Calculated properties

We ran PBEsol on HSE06 geometries on In on Hf's site next to In on Hf's site in monoclinic HfO2 (P21/c) (charge -1, spin 1/2, about C1 symmetry, nucleus: O with 1 Hf at 2.12 Å and 2 In at 2.19 to 2.27 Å, with the most spin) (remark: this charge is never the stable one) and found that its isotropic ¹⁷O HFCC is -21.1 MHz, its anisotropic ¹⁷O hyperfine coupling constant b (A∥ = a + 2b) is -82.2 MHz, its ¹⁷O quadrupole coupling constant is -8.29 MHz and its local spin population from Voronoi analysis is 0.566 electrons.

We ran r2SCAN on HSE06 geometries on a Zn–N defect pair (Zn_Al–N_O) in corundum (Al2O3) (charge -1, spin 1/2, about C1 symmetry, nucleus: O with 3 Al at 1.82 to 1.92 Å and 1 Zn at 1.96 Å, 2.9 Å from the atom with the most spin) (remark: in a test radical the isotropic part was over 25% off the all-electron value) and found that its isotropic ¹⁷O HFCC is -14.9 MHz and its anisotropic ¹⁷O hyperfine coupling constant b (A∥ = a + 2b) is -5.18 MHz.